A (110)-oriented surface of Ge1 Ru3 Si2 (space group P4/mmm, No. 123) (film 6.2 angstroms in thickness) was studied in DFT (r2SCAN), where its vacuum work function equals 4.9 eV.
Within DFT (r2SCAN), a (110)-oriented surface of Ni1 Pt1 W1 (space group I4mm, No. 107) (film 5.8 angstroms in thickness) is found to have a vacuum work function of 5.0 eV.
Within v2-sregTM, a 2D form of Mn1 Se4 Sn1 (space group C2/m, No. 12) (1L nanosheet) (remark: doubtful) is found to have a vacuum work function of 5.8 eV.
Within DFT-PBEsol, the point defect Ge_B in a sheet of Ag1 B1 Se2 (1 of 8 replaced) (remark: doubtful) is found to have a vacuum work function of 4.9 eV.